Computed values

* P42/nmc tetragonal ZrO$_{2}$, Ba on 3.12% of cation sites, compensating O vacancies on 1.56% of O sites, on a (111) polar-phase template at +2% epitaxial strain, in its own energetically favored orientation, one Zr$_{31}$BaO$_{63}$ quasirandom configuration: HSE06 on r²SCAN+rVV10 geometries (remark: not checked against measurements; the tetragonal cell is distorted, and is tetragonal only on average) calculated band gap (counting any defect levels) 5.14 eV
* yttrium and tantalum co-doped Hf$_{0.5}$Zr$_{0.5}$O$_{2}$, monoclinic P21/c polymorph, 12.5% and 12.5% of cation sites respectively, zero external stress, random alloy modelled by one Hf$_{12}$Zr$_{12}$Y$_{4}$Ta$_{4}$O$_{64}$ SQS: HSE06 on r²SCAN+rVV10 geometries (remark: not checked against measurements) calculated band gap (counting any defect levels) 5.02 eV
* wurtzite GaN alloyed with B at 16.7% of the cation sites, (0001) thin film, -1% epitaxial strain, one Ga$_{40}$B$_{8}$N$_{48}$ SQS supercell, lowest unconstrained path found for ferroelectric switching of 48 f.u.: HSE06 on r²SCAN+rVV10 geometries calculated band gap (at the transition state) 3.70 eV
* TiO$_{2}$ (rutile), (001) epi layer, imposed strain = 25% of the fully clamped value on RuO$_{2}$, sp. gr. P42/mnm: r²SCAN+rVV10 (remark: not checked against measurements) calculated band gap 2.21 eV
* scandium-doped ZrO$_{2}$, antipolar orthorhombic phase (Pbca), 6.25% of cation sites doped, 1.56% of oxygen sites vacant as compensation, on a (001) polar-phase template at +2% epitaxial strain, in its own energetically favored orientation, one Zr$_{30}$Sc$_{2}$O$_{63}$ quasirandom configuration: DFT-LDA (remark: not checked against measurements) calculated band gap (counting any defect levels) 3.45 eV
* antipolar orthorhombic (Pbca) HfO2 with Lu on 12.5% of the cation sites and Ta on 12.5% of the cation sites, stress-free, one quasi-random Hf24Lu4Ta4O64 cell: HSE06 on r²SCAN+rVV10 geometries (remark: not checked against measurements) calculated band gap (counting any defect levels) 5.13 eV
* perovskite CaTiO3 with 2 La for Ca and 2 Sc for Ti in 8 formula units, one quasi-random cell, stress-free, space group P1: DD-PBE0 on r²SCAN+rVV10 geometries (remark: not checked against measurements) calculated band gap 3.80 eV
* Pca2₁ ZrO$_{2}$ with Y on 6.25% and Ta on 6.25% of the cation sites, on a (001) polar-phase template at -2% epitaxial strain, in its own energetically favored orientation, one Zr$_{28}$Y$_{2}$Ta$_{2}$O$_{64}$ quasirandom configuration: HSE06 on r²SCAN+rVV10 geometries (remark: not checked against measurements) calculated band gap (counting any defect levels) 5.26 eV
* wurtzite GaN with B on 4.17% of the cation sites, (0001) film at -1% biaxial strain, one quasi-random Ga46B2N48 cell, uniform polarization reversal through the layered hexagonal structure: HSE06 on r²SCAN+rVV10 geometries calculated band gap (at the transition state) 3.58 eV
* polar orthorhombic (Pca21) Hf0.5Zr0.5O2 with Al on 6.25% of the cation sites, Ge on 3.12% of the cation sites and compensating vacancies on 1.56% of the O sites, stress-free, one quasi-random Zr15Hf14Al2GeO63 cell: HSE06 hybrid DFT (remark: not checked against measurements; the polar phase is strongly distorted) calculated band gap (counting any defect levels) 5.27 eV
* P42/nmc tetragonal HfO$_{2}$, Al on 6.25% of cation sites, compensating O vacancies on 1.56% of O sites, zero external stress, random alloy modelled by one Hf$_{30}$Al$_{2}$O$_{63}$ SQS: GGA-PBEsol (remark: not checked against measurements; the tetragonal cell is distorted, and is tetragonal only on average) calculated band gap (counting any defect levels) 4.17 eV
* Li-In co-doped h-BN-like ZnO (4.17% Li, 4.17% In of cation sites), constrained to be planar, zero external stress, random alloy modelled by one Zn$_{44}$Li$_{2}$In$_{2}$O$_{48}$ SQS: r2SCAN meta-GGA (remark: the same calculation in HSE06 missed its lab check) calculated band gap (counting any defect levels) 1.29 eV
* wurtzite-structure GaN with an overall cation-site Sc fraction of 16.7% and the dopants filling adjacent cation layers along c in turn, Ga$_{40}$Sc$_{8}$N$_{48}$ supercell, zero stress: HSE06 hybrid DFT (remark: this method missed its lab check) calculated band gap (counting any defect levels) 3.37 eV
* Be-doped rocksalt GaN with 12.5% cation substitution and charge-compensating vacancies on 4.17% of the nitrogen sites, zero external stress, random alloy modelled by one Ga$_{42}$Be$_{6}$N$_{46}$ SQS: HSE06 on r²SCAN+rVV10 geometries (remark: this method missed its lab check) calculated band gap (counting any defect levels) 2.49 eV
* aluminum-doped ZrO$_{2}$ in the polar Pca2_1 phase, Al on 6.25% of cation sites with compensating V_O on 1.56% of O sites, (001)-oriented film at -3% epitaxial strain, biaxial, one Zr$_{30}$Al$_{2}$O$_{63}$ special quasirandom structure, uniform switching through the Pbcm phase, oxygen ions passing through the cation planes: HSE06 on r²SCAN+rVV10 geometries calculated band gap (at the transition state) 4.96 eV
* polar orthorhombic (Pca21) HfO2 with Sr on 6.25% of the cation sites and compensating vacancies on 3.12% of the O sites, with the dopants filling adjacent cation planes in turn, normal to the polar phase's c axis, stress-free, Hf30Sr2O62 cell: HSE06 hybrid DFT (remark: not checked against measurements) calculated band gap (counting any defect levels) 5.50 eV
* antipolar orthorhombic (Pbca) HfO2 with Mg on 3.12% of the cation sites and compensating vacancies on 1.56% of the O sites, clamped to the polar phase's (111) plane at -3% biaxial strain, in its own lowest orientation, one quasi-random Hf31MgO63 cell: HSE06 on r²SCAN+rVV10 geometries (remark: not checked against measurements) calculated band gap (counting any defect levels) 5.55 eV
* polar orthorhombic (Pca21) HfO2 with Ca on 3.12% of the cation sites and compensating vacancies on 1.56% of the O sites, stress-free, one quasi-random Hf31CaO63 cell: HSE06 on r²SCAN+rVV10 geometries (remark: not checked against measurements) calculated band gap (counting any defect levels) 5.21 eV
* wurtzite AlN alloyed with Sc at 41.7% of the cation sites, zero external stress, random alloy modelled by one Al$_{28}$Sc$_{20}$N$_{48}$ SQS: GGA-PBEsol (remark: the same calculation in HSE06 missed its lab check) calculated band gap (counting any defect levels) 3.01 eV
* (La, F)-codoped Pbcn Hf$_{0.5}$Zr$_{0.5}$O$_{2}$ with 6.25% of the cations replaced by La and 3.12% of the anions by F, zero external stress, random alloy modelled by one Hf$_{15}$Zr$_{15}$La$_{2}$O$_{62}$F$_{2}$ SQS: r2SCAN meta-GGA (remark: not checked against measurements) calculated band gap (counting any defect levels) 5.00 eV
* polar orthorhombic (Pca21) ZrO$_{2}$ with Si on 6.25% of the cation sites, (111) thin film, 0% epitaxial strain, one Zr$_{30}$Si$_{2}$O$_{64}$ SQS supercell, lowest unconstrained path found for ferroelectric switching of 32 f.u.: HSE06 on r²SCAN+rVV10 geometries calculated band gap (at the transition state) 5.64 eV
* monolayer H-MoSTe (S–Mo–Te, S side down) stacked on monolayer WSe$_{2}$ in the AbA CbC configuration, stacking listed bottom to top, anions in uppercase, layers strained to a common in-plane lattice constant: rev-vdW-DF2 with spin-orbit coupling (remark: not checked against measurements) calculated band gap 0.28 eV
* wurtzite Al$_{0.75}$Sc$_{0.25}$N alloyed with Y at 8.33% of the cation sites, (0001) thin film, +1% epitaxial strain, one Al$_{32}$Sc$_{12}$Y$_{4}$N$_{48}$ SQS supercell, lowest unconstrained path found for ferroelectric switching of 48 f.u.: HSE06 on r²SCAN+rVV10 geometries calculated band gap (at the transition state) 3.87 eV
* the 180° domain wall on (110) in polar orthorhombic (Pca21) ZrO2, a twin that exchanges a and b, by the operation (b,-a,-c): r²SCAN+rVV10 (remark: not checked against measurements) calculated band gap (of a single domain, on the supercell's k-mesh) 4.43 eV, calculated band gap (with the walls, on the supercell's k-mesh) 4.33 eV, valence band edge relative to a single domain's 0.03 eV, conduction band edge relative to a single domain's -0.08 eV
* monoclinic (P21/c) HfO$_{2}$ with La on 12.5% and Ti on 6.25% of cation sites and compensating vacancies on 3.12% of O sites, zero external stress, random alloy modelled by one Hf$_{26}$La$_{4}$Ti$_{2}$O$_{62}$ SQS: HSE06 hybrid DFT (remark: not checked against measurements) calculated band gap (counting any defect levels) 4.66 eV
* Al/F co-substituted polar orthorhombic ZrO$_{2}$, Al at 6.25% of the cation sublattice and F at 3.12% of the anion sublattice, no applied stress, one quasirandom Zr$_{30}$Al$_{2}$O$_{62}$F$_{2}$ supercell, lowest-energy route found for polarity inversion of 32 f.u., path unconstrained: HSE06 on r²SCAN+rVV10 geometries calculated band gap (at the transition state) 5.54 eV
* anatase TiO2 with 1 Sr for Ti and 1 O vacancy in 16 formula units, lowest arrangement found, stress-free, space group Pm: HSE06 on r²SCAN+rVV10 geometries (remark: not checked against measurements) calculated band gap 3.52 eV
* zinc-doped Hf$_{0.5}$Zr$_{0.5}$O$_{2}$ in the polar Pca2_1 phase, Zn on 6.25% of cation sites with compensating V_O on 3.12% of O sites, zero external stress, one special quasi-random Hf$_{15}$Zr$_{15}$Zn$_{2}$O$_{62}$ cell, domain-wall-free switching with interchange of the spacer and polar layers: HSE06 on r²SCAN+rVV10 geometries calculated band gap (at the transition state) 5.17 eV
* 5-layer stack of BN in Ab Ba Cb Bc Cb stacking, anion positions in capital letters, lowest atomic plane first: r²SCAN+rVV10 (remark: not checked against measurements) calculated band gap 4.79 eV
* Al$_{0.75}$Sc$_{0.25}$N:B (4.17 cat%), layered hexagonal structure with the layers fixed flat, zero external stress, random alloy modelled by one Al$_{34}$Sc$_{12}$B$_{2}$N$_{48}$ SQS: HSE06 on r²SCAN+rVV10 geometries (remark: this method missed its lab check) calculated band gap (counting any defect levels) 2.83 eV
* wurtzite GaN with Zn on 16.7% of the cation sites and Zr on 16.7% of the cation sites, (0001) film at -2% biaxial strain, one quasi-random Ga32Zn8Zr8N48 cell: HSE06 on r²SCAN+rVV10 geometries (remark: this method missed its lab check) calculated band gap (counting any defect levels) 2.61 eV
* t-phase (P42/nmc) HfO$_{2}$ with La and Gd dopants on 6.25% and 6.25% of the cation sites and compensating vacancies on 3.12% of the O sublattice, zero external stress, random alloy modelled by one Hf$_{28}$La$_{2}$Gd$_{2}$O$_{62}$ SQS: DFT-LDA (remark: not checked against measurements; the tetragonal cell is distorted, and is tetragonal only on average; 4f levels left out) calculated band gap (counting any defect levels) 4.13 eV